First-principles data

compound; system; theory; remark; result
Ti-doped Σ7 (321)[-111] symmetric tilt grain boundary in bcc Mo; one solute atom per 0.93 nm²; DFT (PBEsol); only its sign in r2SCAN was checked against measurements; Rice-Wang change in cleavage work per impurity atom (negative when embrittling), impurity at its minimum-energy site on either cleaved surface -0.09 eV
Si at the Cu Σ3 (111)[1-10] symmetric tilt GB (fcc); one solute atom per 0.66 nm²; r2SCAN meta-GGA; only its sign was checked against measurements; "Rice-Wang change in cleavage work per impurity atom (negative when embrittling), impurity at its minimum-energy site on either cleaved surface -0.44 eV; Δ(2γ_int), solute at its most stable site on either fracture surface -0.11 J m-2"